- rutile tin(IV) oxide (space group P42/mnm), Sn-site Os, net spin 0 μB at charge +2 and 1 μB at charge +1, in a metastable form at charge +1: r²SCAN (remark: such barriers missed their lab check, and real ones can be far lower) classical electron trapping barrier from configuration-coordinate potential energy curves, defect charge +2 before capture 0.12 eV, ΔE_b for e⁻ capture (Marcus), initial charge state +2 0.12 eV, classical barrier to hole trapping by the defect in charge state +1, from configuration-coordinate curves 0.01 eV, Marcus activation energy for hole capture by the defect in charge state +1 0.01 eV